According to PBEsol at r2SCAN's lattice, an Al–O defect pair (Al$_{\mathrm{Ga}}$–O$_{\mathrm{i}}$) in β-gallium oxide [C2/m, no. 12] (charge +1, at a 6-fold site of Ga and a 3-fold site of O, C1 symmetry, local vibrational mode: the only one, mainly a stretch of O-O) (remark: its lab check passed, but had no case like this) has a harmonic wavenumber of 1118 cm-1. According to CCSD(T)//ωB97X-D3(BJ), the gas-phase dissociation GaCl3(OMe2) → GaCl3 + Me2O (remark: not checked against measurements) has a bond dissociation energy at 0 K of 1.12 eV. At the HSE06 level, Re on W's site in 2H-WSe2 [P63/mmc] (net spin 1 μB at charge 0 and 0 μB at charge -1) (remark: probably too deep) shows a transition level above valence band (0/-1) of 1.39 eV and a transition level below conduction band (0/-1) of 0.04 eV. At the HSE06 on r2SCAN geometries level, AlSb (space group F-43m) doped with 5.4×10²⁰ cm⁻³ Sn occupying 3.12% of the Al sublattice (ordered neutral dopants, r2SCAN+rVV10 lattice parameters of the pristine host, spin-orbit coupling neglected) (remark: not checked against measurements) shows a magnetic moment per dopant of 0.99 μB, a magnetic moment on Sn of 0.13 μB and a magnetic moment on Sn's neighbors of 0.32 μB. At the HSE06 level, a Pt-for-Si substitution (Pt$_{\mathrm{Si}}$) in 3C-silicon carbide [F-43m, no. 216] (3C polytype, charge -1, spin 3/2, about Td symmetry, nucleus: C with 4 Si at 1.88 to 1.89 Å, 5.66 Å from the atom with the most spin, mean of 4 alike) shows an isotropic ¹³C hyperfine coupling a of 1.14 MHz, an axial ¹³C hyperfine coupling b (A∥ = a + 2b) of 0.07 MHz and a net spin on the atom (in its Voronoi cell) of 0.001 electrons. According to ωB97M-V//r2SCAN+rVV10, TaCl5 adsorbed on bare bixbyite In2O3(111) (coverage 0.56 per nm², intact) (remark: not checked against measurements; partly dissociated, with a bond stretched by over 18%; at best metastable, as a reacted form is lower in r2SCAN+rVV10) has an adsorption energy (negative if bound) of -3.29 eV. According to PBEsol ΔSCF on r2SCAN geometries, a Ta atom (bonded to 1 O at 2.08 Å, 5 N at 2.23 to 2.39 Å and 1 Ta at 2.75 Å; 2.9 Å from the defect's centre; in the electrode's outer plane) at H on O's site (1.9 Å into the amorphous HfO2 from the electrode's outer plane) in a stack of TaN(001)/a-HfO$_{2}$/TaN(001) (+4.8 O/nm²) (remark: atoms' shifts narrowly missed their lab check; one small model of the interface; the stack has a lower, rebuilt form; includes a wider rearrangement of the stack; atoms move off their sites) has a core-level Ta 4f binding-energy shift (relative to the same atom without the defect) of -0.21 eV, an initial-state part of the Ta 4f shift (relative to the same atom without the defect) of -0.27 eV and a final-state (screening) part of the Ta 4f shift (relative to the same atom without the defect) of 0.06 eV. At the r2SCAN with semicore states level, an In atom (bonded to 6 O at 2.11 to 2.56 Å) in amorphous InGaZnO_x (In/Ga/Zn molar ratio 3/2/1) (quenched structure 3, no defects) (remark: such values missed their lab check, which had only other elements; a learned potential made the glass) shows a quadrupole coupling C_Q of ¹¹⁵In of 116 MHz. According to r2SCAN with HSE06 band edges, a Co-for-Ge substitution (Co$_{\mathrm{Ge}}$) in α-quartz germanium dioxide (remark: this method missed its lab check on levels) has a zero phonon line (hole capture at charge -1) of 3.36 eV, a relaxation energy (hole capture at charge -1) of 0.75 eV, a mean phonon energy (hole capture at charge -1) of 80 meV, a lower bound on the Huang Rhys factor (hole capture at charge -1) of 9.4, a classical barrier to nonradiative capture (hole capture at charge -1) of 2.26 eV and an emission width at 300 K (hole capture at charge -1) of 0.61 eV. According to r2SCAN+rVV10, a gain peak (mostly the antisymmetric C-H stretch of CH3 bonded to C) in the infrared difference spectrum (after less before, reacting groups only, field normal to the surface, 20 cm-1 line width) of the step EtSH → SEt* + H* (EtSH dissociates at a bond to H) on clean W(110) surface (computational cell 1.1 nm² in area) (remark: such values missed their lab check in r2SCAN+rVV10; the product may have lower forms) has a harmonic wavenumber of 3093 cm-1. According to r2SCAN, an H atom (of a hydroxyl; nearest O at 0.990 and 1.78 Å; its O has Ga at 1.92 Å (which has 4 O), Ga at 1.94 Å (5 O)) at interstitial H (charge +1; as a hydroxyl; nearest metals Ga at 2.4 Å, Ga at 2.4 Å, Ga at 2.6 Å, Ga at 2.9 Å and Ga at 2.9 Å) in amorphous Ga-Zn-O with Ga:Zn = 2:1 (remark: such values missed their lab check, which had only other elements; a learned potential made the glass; includes a lasting rearrangement of the glass) has a quadrupole coupling C_Q of ²H of 0.217 MHz and a field-gradient asymmetry η of 0.10. At the transition-state theory on rev-vdW-DF2//r2SCAN+rVV10 level, the reaction O-SiHMe2* + H2O → O-SiMe2(OH)* + H2 (co-reactant's ligand exchange; following O-H* + SiH2Me2 → O-SiHMe2* + H2; the grafted Si is bonded to one O of the surface) on SiO$_{2}$(101) (α-cristobalite, 4.9 single silanols/nm²) (simulation box cross-sectional area: 1.63 nm2) (remark: r2SCAN+rVV10 missed its lab check on barriers) shows a log10 of the rate constant of crossing the barrier in s⁻¹ (from the adsorbed state, 300 °C) of -1.6 and a log10 of the rate constant of crossing the barrier in s⁻¹ (from the adsorbed state, 400 °C) of 0.0. According to r2SCAN on HSE06 geometries, an Os-for-Al substitution (Os$_{\mathrm{Al}}$) in aluminum nitride (AlN) (charge +2, spin 1/2, about Cs symmetry, nucleus: Al with 4 N at 1.85 to 1.97 Å, 3.15 Å from the atom with the most spin, mean of 2 alike) (remark: the isotropic part lacks core polarization) has an isotropic ²⁷Al hyperfine coupling a of 14.7 MHz and an axial ²⁷Al hyperfine coupling b (A∥ = a + 2b) of 2.27 MHz. At the HSE06 level, the Sc adatom defect in free-standing monolayer MoSe$_{2}$ (2H phase) (remark: the same atoms are lower as another defect; such sites, shapes and spins missed their lab check) shows a height of the Sc atom above the sheet's outer atomic plane (charge +1) of 1.76 Å, a Bader charge of the Sc atom (charge +1) of 1.25 e, a distance from the Sc atom to its nearest neighbour, Se (charge 0) of 2.66 Å, a height of the Sc atom above the sheet's outer atomic plane (charge 0) of 1.84 Å, a Bader charge of the Sc atom (charge 0) of 1.03 e and a distance from the Sc atom to its nearest neighbour, Se (charge -1) of 2.39 Å. According to DD-RSH-CAM, a Sb-for-Ta substitution (Sb$_{\mathrm{Ta}}$) in ferroelectric lithium tantalate (remark: a further charge may be stable) has a highest stable charge of 1 e. At the r2SCAN level, an O atom (bonded to 2 Ga and 1 Zn; 3.00 Å from the defect) at interstitial H (charge -1; as H on metal; nearest metals Ga at 1.5 Å, Ga at 2.5 Å, Ga at 2.8 Å, Ga at 2.9 Å and Ga at 2.9 Å) in amorphous Ga-Zn-O with Ga:Zn = 5:1 (remark: such values missed their lab check; a learned potential made the glass; usually not the lowest form at this charge; includes a lasting rearrangement of the glass; the sign means little, as η is near 1) shows a quadrupole coupling C_Q of ¹⁷O of 4.67 MHz and a field-gradient asymmetry η of 0.94. According to r2SCAN+rVV10, Co(CO)3(NO) adsorbed on bare monoclinic HfO2(-111) (coverage 0.76 per nm², intact) has a shortest bond from adsorbate O to surface Hf of 2.16 Å, a shortest bond from adsorbate C to surface O of 1.33 Å, a largest change in C-O bond length on adsorption of 0.132 Å, a largest change in Co-C bond length on adsorption of 0.105 Å and a largest change in N-O bond length on adsorption of 0.066 Å. At the LAK on r2SCAN geometries level, an O atom (bonded to 3 Ga at 1.84 to 1.95 Å) in amorphous In-Ga-Zn oxide (In:Ga:Zn = 1:4:1) (defect-free, quenched sample 5) (remark: such values missed their lab check; a learned potential made the glass) shows a quadrupole coupling C_Q of ¹⁷O of 5.58 MHz. At the TASK level, Cu substituting for Si near the interface between SiO$_{2}$ and Si(001) (3.6 Å from interface 1 on the Si side) (remark: one site in one model; shallow levels aren't counted) shows a stable charge with the Fermi level at the VBM of Si of 0.00 e and a stable charge with the Fermi level at the CBM of Si of -1 e. According to r2SCAN, vacancy-assisted Fe migration in zirconium carbide (ZrC) [Fm-3m, no. 225] (C-site substitutional–vacancy pair, vacancy also on the C site) (remark: not checked against measurements) has a solute-vacancy binding energy (positive if they attract) of 0.17 eV. According to TASK on r2SCAN geometries, niobium-doped rutile GeO$_{2}$ (P42/mnm), 6.25% Ge-site substitution, 2.2×10²¹ cm⁻³ (neutral dopants on a regular lattice, r2SCAN cell of the dopant-free crystal, SOC off) (remark: not checked against measurements) has a dopant scattering potential for electrons (rms matrix element times cell volume, between states 0.90 Å⁻¹ apart and 1.89 eV from the band edge) of 49 eV Å³. At the PBEsol level, the band of the bend of OH bonded to two Zn (mixed with the bend of OH bonded to Ga and In; the lower in wavenumber of 2 such; one mode per cell) at the reacting site after the step O-H* + AlMe3 → O-AlMe2* + CH4 on amorphous InGaZnO4 with 6.9 OH per nm² (1.2 nm² cell) (remark: not checked against measurements; one small patch, and a learned potential made the glass; the product may have lower forms) shows an infrared intensity (per cell, field normal to the surface) of 0.1 km/mol. According to r2SCAN, hydrogen-occupied oxygen vacancy (one H) in a-In-Al-Zn-O, metal atomic ratio In:Al:Zn = 3:1:2 (q = 0, d(H–Zn) = 1.63 Å, d$_{min}$(H···O) = 2.92 Å) (remark: a learned potential made the glass) has a Bader charge of H of -0.47 e. According to DD-r2SCAN, a P-for-O substitution (P$_{\mathrm{O}}$) in tetragonal rutile tin dioxide (M$_{tot}$ = 1 μ_B at q = +4, M$_{tot}$ = 0 μ_B at q = +3) (remark: it has rearranged away from the named sites; one charge is never the lowest (negative U); the same atoms are lower as another defect; an unsure charge correction) has a transition level above valence band (+4/+3) of 3.15 eV and a transition level below conduction band (+4/+3) of 0.84 eV.